Calculated properties

PBEsol+SOC predicts that Fe4Sc2SiGeC2 (Amm2) (remark: doubtful: it includes the strain energy of another functional's geometry) has an enthalpy of mixing ΔH_mix from the Cmcm end members ScFe2SiC and ScFe2GeC of -6.372 meV/atom.